Calculated properties

Compound; System; Method; Remark; +2/+1 CTL referenced to the VBM of amorphous In2O3 [eV]; +2/0 CTL referenced to the VBM of amorphous In2O3 [eV]
missing O atom near the interface of amorphous HfO2 with amorphous In2O3; a-In2O3 side of interface 1, d = 6.5 Å; HSE06; "one site in one model; one charge is only metastable; the glass itself may hold the carrier; a lower structure may be missing; this method missed its lab check"; 2.52; 2.49